{"compound": "amorphous SiO2 surface with 4.1 OH groups per nm²", "system": "band of the C-C stretch of CH2 bonded to C and N (mixed with the Si-O stretch of OH bonded to Si; one mode per cell) at the reacting site after the step O-H* + SiMe3(NC4H8) → O-SiMe2(NC4H8)* + CH4, 1.5 nm² cell", "method": "rev-vdW-DF2", "remark": "one small patch, and a learned potential made the glass; the product may have lower forms", "average bond length for the stretching mode [Å]": 1.528}
{"compound": "baddeleyite-type HfO2", "system": "vacancy–calcium complex (V_O–Ca_Hf), on the O site with 3 Hf neighbours at a mean 2.08 Å, net spin 1 μB at charge +1 and 0 μB at charge 0", "method": "DFT-r2SCAN", "remark": "one charge is never the lowest (negative U); one charge would lose its carrier to a band", "offset ΔQ of the potential energy curve minima for charge states +1 and 0 [amu^½ Å]": 2.48, "maximum ionic displacement between the +1 and 0 charge states [Å]": 0.20}